Calculated properties

crystal; space group; case; theory; remark; result
defect chalcopyrite zinc gallium telluride; -; -; r2SCAN+rVV10 and r2SCAN; -; "strongest infrared line wavenumber 197 cm-1; intensity of the strongest infrared line 275 km/mol; ΣI_IR 1058 km/mol; highest LO frequency of the IR-active modes 226 cm-1"
Y3AlVS7; P63, hexagonal; -; r²SCAN; -; "average phonon frequency of the Y atoms 135 cm-1; average phonon frequency of the Al atoms 343 cm-1; average phonon frequency of the V atoms 213 cm-1; average phonon frequency of the S atoms 247 cm-1"
Zr(PO4)F; C2/c, monoclinic; -; r²SCAN; without LO-TO splitting; highest phonon wavenumber at q = 0 (without LO–TO splitting) 1152 cm-1
C4H6ClLiO6; P-1, triclinic; electrons in the conduction band; r2SCAN + SOC; The electrons are so heavy that they may hop rather than move in bands, which the calculation assumes; "(PF/τ)_max (300 K) 8.1 ×10¹⁰ W/(m K² s); (PF/τ)_max (600 K) 11 ×10¹⁰ W/(m K² s); (PF/τ)_max (900 K) 11 ×10¹⁰ W/(m K² s)"
InCrO4; Cmcm; -; r2SCAN+U; -; "average phonon frequency of the In atoms 159 cm-1; average phonon frequency of the Cr atoms 388 cm-1; average phonon frequency of the O atoms 437 cm-1"
Y2HfO5; Pnma, orthorhombic; -; r²SCAN; -; "single-axis rms displacement u_rms (Y, 0 K) 0.035 Å; single-axis rms displacement u_rms (Hf, 0 K) 0.027 Å; single-axis rms displacement u_rms (O, 0 K) 0.056 Å"
ordered CuAlTe1.5S0.5; C2, monoclinic; electrons in the conduction band; HSE06 + SOC; -; "300 K Seebeck coefficient when doped to 1e+18 carriers per cubic centimeter -316 μV/K; 300 K Seebeck coefficient when doped to 1e+19 carriers per cubic centimeter -139 μV/K; 300 K Seebeck coefficient when doped to 1e+20 carriers per cubic centimeter -55 μV/K"
Ca10V6O25; P-6, hexagonal; -; r²SCAN; signs depend on the cell's orientation; "electronic contribution to the Pockels coefficient r11 0.47 pm/V; electronic contribution to the Pockels coefficient r22 -0.26 pm/V"